Q: What does DFT-LDA give for IrNiSi (F-43m)?
A: The formation energy is -0.02 eV/atom.